First-principles data

With r2SCAN+rVV10 with HSE06 band edges, we obtain for a RbTmS₂ (0001) [R-3m]/Al₂O₃ (0001) [R-3c] stack (remark: 4f levels left out) a hole barrier from the film into the substrate of 2.61 eV and an electron barrier from the substrate into the film of -2.41 eV.
With r2SCAN+rVV10 with HSE06 band edges, we obtain for I-42d CuGaTe2(110) on F-43m ZnTe(110) a hole barrier from the film into the substrate of 0.416 eV and an electron barrier from the substrate into the film of -0.418 eV.
Calculations on an InN (10-10) [P6₃mc]/LaYO₃ (110) [Pnma] stack with r2SCAN+rVV10 with HSE06 band edges yield a hole barrier from the film into the substrate of 1.89 eV and an electron barrier from the substrate into the film of -3.78 eV.
With r2SCAN+rVV10 with HSE06 band edges, we obtain for a Pb₂ZrTiO₆ (110) [I4mm] [perovskite (100)]/InGaP₂ (100) [P-4m2] [zincblende (110)] stack, fit 3 a hole barrier from the film into the substrate of -1.94 eV.
With r2SCAN+rVV10 with HSE06 band edges, we obtain for a HfSiO₄ (101) [I4₁/amd]/BeTe (110) [F-43m] stack a hole barrier from the film into the substrate of -2.74 eV and an electron barrier from the substrate into the film of 2.17 eV.
With r2SCAN+rVV10 with HSE06 band edges, we obtain for a MgTe₂ (110) [Pa-3]/Er₂O₂Se (0001) [P-3m1] stack (remark: 4f levels left out) a hole barrier from the film into the substrate of -0.227 eV and an electron barrier from the substrate into the film of -1.46 eV.
With r2SCAN+rVV10 with HSE06 band edges, we obtain for a Mg₂NF (001) [I4₁/amd]/InSb (100) [F-43m] stack a hole barrier from the film into the substrate of -1.80 eV and an electron barrier from the substrate into the film of 1.78 eV.
With r2SCAN+rVV10 with HSE06 band edges, we obtain for a PdF₄ (010) [Fdd2]/BiOCl (001) [P4/nmm] stack a hole barrier from the film into the substrate of -1.66 eV and an electron barrier from the substrate into the film of -2.07 eV.
Calculations on Fdd2 PtF4(100) on R-3m LiCoO2(0001) with r2SCAN+rVV10 with HSE06 band edges yield a hole barrier from the film into the substrate of -0.0593 eV and an electron barrier from the substrate into the film of -1.01 eV.
With r2SCAN+rVV10 with HSE06 band edges, we obtain for Cmcm InPO4(011) on C2/c BiVO4(010) a hole barrier from the film into the substrate of -1.00 eV and an electron barrier from the substrate into the film of 0.387 eV.
Calculations on P42/mnm SnO2(110) on Ibam Ba2ZnAs2(010) with r2SCAN+rVV10 with HSE06 band edges yield a hole barrier from the film into the substrate of -3.09 eV and an electron barrier from the substrate into the film of -1.36 eV.
Calculations on a ScNiSb (110) [F-43m]/CuGaS₂ (110) [I-42d] stack with r2SCAN+rVV10 with HSE06 band edges yield a hole barrier from the film into the substrate of 0.914 eV and an electron barrier from the substrate into the film of -0.909 eV.
Calculations on a BaWO₄ (101) [I4₁/a]/Bi₂O₃ (010) [P2₁/c] stack with r2SCAN+rVV10 with HSE06 band edges yield a hole barrier from the film into the substrate of -1.60 eV and an electron barrier from the substrate into the film of 1.56 eV.
Calculations on a RbLuS₂ (0001) [R-3m]/ZnS (0001)A [P6₃mc] [4H polytype] stack with r2SCAN+rVV10 with HSE06 band edges yield a hole barrier from the film into the substrate of 2.75 eV and an electron barrier from the substrate into the film of 2.54 eV.
Calculations on a BiNbO₄ (010) [Pnna]/AgGaTe₂ (101) [I-42d] stack with r2SCAN+rVV10 with HSE06 band edges yield a hole barrier from the film into the substrate of -2.01 eV and an electron barrier from the substrate into the film of 1.07 eV.
With r2SCAN+rVV10 with HSE06 band edges, we obtain for a RbHoO₂ (10-14) [R-3m]/TiO₂ (101) [I4₁/amd] stack (remark: 4f levels left out) a hole barrier from the film into the substrate of 1.57 eV and an electron barrier from the substrate into the film of 3.04 eV.